At the GW (G₀W₀@r2SCAN) level, CsKZnSn (Ama2) shows a theoretical largest Eg near the Fermi energy of 1.121 eV and a theoretical gap between the highest occupied and lowest unoccupied levels of 1.121 eV.

At the HSE06 level, ordered Hf₀.₅Ti₀.₅SiO₄ (Pm, no. 6) shows a theoretical largest Eg near the Fermi energy of 3.573 eV and a theoretical gap between the highest occupied and lowest unoccupied levels of 3.573 eV.

At the HSE06 level, C at the S position (site 4 of 5) in 15R-ZnS (20% C) (remark: doubtful: the moment doesn't fit the electron count, so bands are partly filled on this k-mesh) shows a theoretical largest Eg near the Fermi energy of 1.257 eV, a theoretical gap between the highest occupied and lowest unoccupied levels of 0.000 eV, a total magnetization of the cell of 0.889 μB and a highest spin magnetic moment among all atomic sites of 0.309 μB. As measured, undoped ZnS (sphalerite, F-43m) has a band gap of 3.6 eV.

At the r2SCANh level, a neutral Ga antisite on the Al site (site 5 of 5) in Al₅GaP₂As₄ (P3m1, no. 156) (48-atom cell) shows a theoretical largest Eg near the Fermi energy of 2.163 eV and a theoretical gap between the highest occupied and lowest unoccupied levels of 2.163 eV.